| crystal | space group | system | theory | remark | result |
|---|---|---|---|---|---|
| InGaZnO4 in a low-density amorphous state at 5.53 g/cm³ | - | O atom (bonded to 3 In and 1 Zn; 3.79 Å from the defect) at an O vacancy holding two H (charge +2; as one H on metal and a hydroxyl; the missing O was bonded to 1 In, 1 Ga and 1 Zn; nearest metals Zn at 1.9 Å, In at 2.1 Å, Ga at 2.7 Å, Zn at 3.4 Å and Zn at 3.4 Å) | LAK on r2SCAN geometries | such values missed their lab check; a learned potential made the glass | quadrupole coupling C_Q of ¹⁷O 2.08 MHz |
| cleavage of hydrogen from surface-bound AlHI, with AlI and H both staying adsorbed, on Al3Ta(110) terminated by aluminum | - | - | harmonic transition-state theory on r2SCAN+rVV10//rev-vdW-DF2 | the same calculation in rev-vdW-DF2 missed its lab check on barriers | log10 of the forward rate constant in s⁻¹ (200 °C) 5.6; log10 of the forward rate constant in s⁻¹ (300 °C) 7.0; log10 of the forward rate constant in s⁻¹ (400 °C) 8.0 |
| amorphous InGaZnO_x (In/Ga/Zn molar ratio 1/3/2) | - | O atom (bonded to 2 In, 1 Ga and 1 Zn at 1.85 to 2.41 Å), defect-free, quenched sample 5 | LAK on r2SCAN geometries | such values missed their lab check; a learned potential made the glass | quadrupole coupling C_Q of ¹⁷O 2.47 MHz |
| 3-atom Ti nanocluster on the CH3-capped Si(111) surface, one CH3 per top Si atom | - | lowest form found, unreacted with the surface | GGA-PBEsol | the same calculation in r2SCAN+rVV10 missed its lab check; an atom lies within the surface; includes the cost of raising sunken adatoms to the surface; rests on an intact structure that is metastable against reacting with the surface | binding energy per atom against isolated adatoms (positive if bound) -0.78 eV |
| (010) face of MnP-type NiSi with an isolated Si adatom in each surface cell | - | 114 Å² surface cell | r2SCAN + Boltzmann transport | this method missed its lab check on pure metals | diffuseness 1 - p of electron scattering (share of drift momentum lost, 0 if specular) 0.831; added resistivity times thickness per surface of a thick film (averaged over current directions) 18.02 μΩ cm nm; added resistivity times thickness per surface of a thick film (current along [100]) 14.43 μΩ cm nm; added resistivity times thickness per surface of a thick film (current along [001]) 21.60 μΩ cm nm; diffuse-scattering cross-section per defect 49.8 Å²; rise in resistivity times thickness over the clean surface's, scaled to one defect per nm² 10.81 μΩ cm nm |
| freestanding (011)-oriented ZrO2 thin film 8 cation layers thick, cut from the ferroelectric orthorhombic Pca2_1 phase | - | polar axis c, at -1.5% biaxial strain, with 1 × (OH⁻ added on the positive face and H⁺ added on the negative face) per 37 Å² cell | r2SCAN+rVV10 | not checked against measurements | mean cation Bader charge in cation layer 1 (counted from the polarization's positive face) 2.63 e; mean cation Bader charge in cation layer 2 (counted from the polarization's positive face) 2.65 e; mean cation Bader charge in cation layer 3 (counted from the polarization's positive face) 2.67 e; mean cation Bader charge in cation layer 4 (counted from the polarization's positive face) 2.67 e; mean cation Bader charge in cation layer 5 (counted from the polarization's positive face) 2.68 e; mean cation Bader charge in cation layer 6 (counted from the polarization's positive face) 2.68 e |
| α-SnO | P4/nmm | interstitial Pd, with the pure elements as reservoirs | rev-vdW-DF2 with HSE06 band edges | an unsure finite-size correction; a lower state may be missing; not checked against measurements | formation energy with Fermi level in mid gap 1.63 eV; most stable charge with Fermi level in mid gap 0.00 e |
| single Si vacancy in the near-interface region of Si3N4 on (001)-oriented Si | - | 1.1 Å into the Si from interface 2, at a site bonded to 2 N + 2 Si | r²SCAN | one site in one model; one charge is only metastable; includes a wider rearrangement of the stack; not converged with the cell's size; the same calculation in HSE06 missed its lab check | transition level above valence band of Si (+2/+1) 1.48 eV; transition level above valence band of Si (+1/0) -0.59 eV |